| compound | symmetry | case | functional | remark | top optical phonon [cm⁻¹] |
|---|---|---|---|---|---|
| Cu2ScAlSe4 | I-42m | - | r²SCAN | without LO-TO splitting | 352 |
| Al3P2As | No. 119 | 2 GPa | PBEsol | without LO-TO splitting | 446 |